DFT results

According to r2SCAN, the (001) facet of tetragonal AgRuO4 [I41/a, No. 88] (terminated by 2 O over AgRu, pattern: 2 of 2 that end so) has an electron work function of 5.90 eV.

According to r²SCAN+rVV10, the (111) surface of In8SbAs7 [F-43m] (ending in half a plane of In over SbAs3) has an electron work function of 4.75 eV.

At the r2SCAN level, the (10-11) facet of hexagonal CoRu7 [P-6m2, No. 187] (terminated by CoRu over 2 Ru) shows an electron work function of 4.60 eV.

According to r2SCAN, the (101) facet of tetragonal CeRu2Si2 [I4/mmm, No. 139] (terminated by a half-occupied layer of Ce over Ru) has an electron work function of 3.02 eV.

According to r²SCAN+rVV10, the (110) surface of Hg2GeSiAs4 [I-4] (ending in half a plane of As over As and HgSi) has an electron work function of 4.99 eV.

According to r2SCAN, the (110) facet of cubic Laves phase HoPt2 (terminated by a half-occupied layer of Pt over HoPt) has an electron work function of 4.08 eV.

At the r2SCAN level, the (111) facet of rock-salt GaTe [Fm-3m, No. 225] (terminated by Te over Ga) shows an electron work function of 3.89 eV.

According to r2SCAN, the (20-1) surface of Sc5SeS5 [C2/m] (ending in Sc3SeS2 over Sc2S3) has an electron work function of 2.99 eV.

At the r2SCAN level, the (20-1) facet of monoclinic CoNi5 [C2/m, No. 12] (terminated by CoNi2 over 3 Ni) shows an electron work function of 4.98 eV.

According to r2SCAN, the (0001) surface of Zr2Co3Sn2 [R3m] (ending in Zr over Co and Sn) has an electron work function of 2.87 eV.

At the r2SCAN level, the (001) facet of monoclinic Fe2Co3Ni2 [C2/m, No. 12] (terminated by a half-occupied layer of Co over Fe) shows an electron work function of 4.04 eV.

According to r2SCAN, the (110) surface of Ti3Rh2Pt [Cmmm] (ending in Ti over Rh, Ti and Pt) has an electron work function of 3.86 eV.